Computed values

Ba4GeBi4 (P42/nmc) | r2SCAN+rVV10 | plasma frequency: 0.62 eV | rms Fermi velocity: 2.12 ×10⁵ m/s | resistivity times mean free path: 299 ×10⁻¹⁶ Ω m² | lowest plasma frequency: 0.39 eV | highest plasma frequency: 0.70 eV | resistivity times mean free path along best axis: 238 ×10⁻¹⁶ Ω m²